First-principles data

1. YMnGeO₅ in P1̄, triclinic, Sb replacing Ge, 1 out of 4: r²SCAN (remark: doubtful: two programs disagree under PBEsol) energy of substitution 2.51 eV
2. magnesium copper tin selenide (MgCu₂SnSe₄) in I4̄, tetragonal, Pb replacing Sn, 1 out of 4: GGA-PBEsol energy of substitution 0.61 eV